When Si substituting for O in 2H-ScCuO2 in P63/mmc (1 in 16) is calculated with DFT-r2SCAN, the average distance from the impurity site to its closest neighbour is 2.247 angstrom and the change in cell volume per atom is 0.619 %.